{"formula": "tetragonal CsHBr2", "sg": "I4/mcm", "case": "[110], [001] shear strain component = +0.75%", "xc": "HSE06", "computed E_gap [eV]": 5.66}
{"formula": "monoclinic CsK2TlCl4", "sg": "P2/m", "xc": "PBEsol0", "computed E_gap [eV]": 5.58}